(110)-oriented C3N2Zr6 surface (space group C2/m, monoclinic), t_film = 4.7 Å / DFT (PBEsol) / average DOS within approximately ±0.2 eV of the Fermi level: 0.599 states/eV per atom